First-principles data

Calculations on gaseous TiClI (name: chloroiodotitanium) with ωB97M-V//ωB97X-D3(BJ) (remark: not checked against measurements; a ground state's spin is unsure; probably a little low, as the bonds to iodine come out too short) yield an anion VDE of 1.59 eV.

With B2GP-PLYP-D3(BJ)//ωB97X-D3(BJ), we obtain for gaseous AlF3(NHMe2) (name: (dimethylamine)trifluoroaluminium) (remark: not checked against measurements; the ion is at best metastable) an anion VDE (anion is a weakly bound complex of fragments) of 2.49 eV.

With r2SCAN-D4//ωB97X-D3(BJ), we obtain for gaseous CHBr (name: bromomethylene) (remark: not checked against measurements) an anion VDE of 1.83 eV.

Calculations on gaseous MoCl(CO)2 (name: dicarbonylchloromolybdenum) with ωB97M-V//ωB97X-D3(BJ) (remark: not checked against measurements) yield an anion VDE of 2.74 eV.

With PBE0-D3(BJ)//ωB97X-D3(BJ), we obtain for gaseous c-Si6H12 (name: cyclohexasilane) (remark: not checked against measurements) an anion VDE of 1.26 eV.

With r2SCAN-D4//ωB97X-D3(BJ), we obtain for gaseous Ni(PMe3) (name: (trimethylphosphine)nickel) (remark: not checked against measurements) an anion VDE (anion is a weakly bound complex of fragments) of 1.21 eV.

Calculations on gaseous AlCl3(PMe3) (name: trichloro(trimethylphosphine)aluminium) with B2GP-PLYP-D3(BJ)//ωB97X-D3(BJ) (remark: not checked against measurements; the ion is at best metastable) yield an anion VDE (anion is a weakly bound complex of fragments) of 2.82 eV.

With B2GP-PLYP-D3(BJ)//ωB97X-D3(BJ), we obtain for gaseous HfF (name: hafnium monofluoride) (remark: not checked against measurements; includes a large, rough spin-orbit shift; more diffuse functions might bind the anion more; the ion is at best metastable) an anion VDE of 0.10 eV.

With B2GP-PLYP-D3(BJ)//ωB97X-D3(BJ), we obtain for gaseous ZrMe2 (name: dimethylzirconium) (remark: not checked against measurements; spin-contaminated) an anion VDE of 0.63 eV.

Calculations on gaseous Ti(NMe2) (name: (dimethylamido)titanium) with r2SCAN-D4//ωB97X-D3(BJ) (remark: not checked against measurements) yield an anion VDE of 0.51 eV.

With PBE0-D3(BJ)//ωB97X-D3(BJ), we obtain for gaseous HNSi (name: iminosilylene) (remark: not checked against measurements; more diffuse functions might bind the anion more; the ion is at best metastable) an anion VDE of 0.37 eV.

Calculations on gaseous RhCl(PF3) (name: chloro(trifluorophosphine)rhodium) with ωB97M-V//ωB97X-D3(BJ) (remark: not checked against measurements) yield an anion VDE of 3.43 eV.